Computed values

We ran vdW-DF3-opt1 on Cd3Be3S2Se4 [P3m1] and found that its formation energy per atom is -0.7 eV atom⁻¹. When NbNi2Si2 [I4/mmm] is calculated with HSE06, the B0 is 212 GPa. When Bi2InSe4Cl [C2/m] is calculated with PET-MAD-S 1.6 (machine-learned potential) (remark: doubtful: it relaxed to a cell whose proportions differ from the given one's by over 8%), the atomic volume is 28 Å^3/atom. When KN3 (potassium azide) [R-3m] is calculated with WC (remark: doubtful: it includes the strain energy of another functional's geometry), the formation energy per atom is -0.2 eV atom⁻¹. When KN3 (I4/mcm) is measured, the formation enthalpy is -0.33 kcal/mol. When Ti2GaSb3 [P-4m2] (on the lattice of Zr2GaSb3) is calculated with AM05, the DOS near EF (about ±0.2 eV) is 0.549 states/eV per atom. When AgAlSnTe4 [I-4] is calculated with r²SCAN, the atomic volume is 34 Å^3/atom. When Cs3Au2Br [Immm] is calculated with PBEsol, the formation energy per atom is -0.7 eV atom⁻¹. When Mg2GaSn [I4/mmm] is calculated with PET-MAD-S 1.6 (machine-learned potential), the softest optical mode frequency at q = 0 (negative if unstable) is 83.26 cm⁻¹. We ran r2SCAN+D3(BJ)-ATM on CsKWO2F4 [Cm] (remark: doubtful) and found that its CBM effective mass is 6.28 m0. When BaZnAl3 [I-4m2] is calculated with HSE06 (remark: without LO-TO splitting), the top zone-centre optical mode is 310 cm⁻¹. When Ga4AlAs3N2 [C2] is calculated with PET-OMat-S+D3(BJ) (machine-learned potential), the GH is 59.00 GPa, the isotropic Young's modulus in the Voigt–Reuss–Hill (VRH) scheme is 147.1 GPa, the maximum zone-centre vibrational frequency of the computational cell is 590.8 cm⁻¹, the enthalpy of mixing ΔH_mix from the I-4 end members Ga4AlN5 and Ga4AlAs5 is 145.7 meV atom⁻¹, the Poisson's ratio (Voigt–Reuss–Hill average) is 0.246 and the speed of sound (longitudinal, polycrystalline) is 5.705 km s⁻¹. When TaMn4Ru [F-43m] is calculated with rVV10, the formation energy per atom is -0.1 eV atom⁻¹. We ran PET-OMAD-S (machine-learned potential) on 211 MAX phase Ta2AlC (under biaxial strain of +2.4% in the (10-10) plane) and found that its softest optical mode frequency at q = 0 (negative if unstable) is 54.38 cm⁻¹. When Mg5NiO6 [C2/m] is calculated with r2SCAN+rVV10, the formation energy per atom is -2.7 eV atom⁻¹. When hafnium indium carbide MAX phase [P6_3/mmc] is calculated with TPSS, the DOS near EF (about ±0.2 eV) is 0.244 states/eV per atom. When ordered InP0.5As0.25Sb0.25 [P-42m] is calculated with PBEsol, the formation energy per atom is -0.1 eV atom⁻¹. When AgCd2InSe4 [Cm] is calculated with PBEsol, the atomic volume is 28 Å^3/atom. We ran rVV10 on GaSeI [C2/m] and found that its B0 is 19 GPa. We ran r²SCAN on Hg2Zn2Se3Te [Cm] (+1.2% biaxial strain in the (001) plane) and found that its calculated minimum direct band gap is 0.204 eV. We ran MACE-MPA-0 (machine-learned potential) on TaNb2Co6Ga3 [Immm] and found that its B0 is 216 GPa. When Cs2Cd2F4BrCl [I4mm] is calculated with r²SCAN (remark: doubtful), the direction-averaged hole mass mh (harmonic mean) is 3.315 m0. We ran MACE-MPA-0 (machine-learned potential) on BaCa4Bi2O2 [Pmm2] (remark: doubtful: the cell and its end members may not have kept one structure) and found that its enthalpy of mixing ΔH_mix from the P4/mmm end members Ba5Bi2O2 and Ca5Bi2O2 is 44.23 meV atom⁻¹. We ran r²SCAN on In2Au4SbBi [Fmmm] (remark: doubtful) and found that its DOS near EF (about ±0.2 eV) is 0.444 states/eV per atom. When KYRuH6 [F-43m] is calculated with r²SCAN (remark: doubtful), the direction-averaged hole mass mh (harmonic mean) is 5.788 m0.